Calculated properties

Q: What does DFT (PBEsol) give for Pb incorporated on the Co sublattice (PbCo) (12-fold site) in Co-Al compound Co2Al5 (P63/mmc) (on 1 of 8 sublattice sites)?
A: The density of states within about 0.4 eV of the Fermi level is 0.391 states/eV per atom.

Q: What does hybrid DFT (HSE06) give for the (110) surface plane of strontium copper manganese selenide (SrCuMnSe3) (Cmcm) (slab thickness = 3.7 Å)?
A: The magnetic moment is 0.67 μB per atom.